Calculated properties

When Cs₂CuSnTeSe₃ in Cm is calculated with optB88-vdW, the magnetic moment is 0.0 μB per atom.
We ran DFT-PBEsol on K₂FeFCl₄ in P4/mmm (remark: not the ground state) and found that its magnetic moment is 0.6 μB per atom.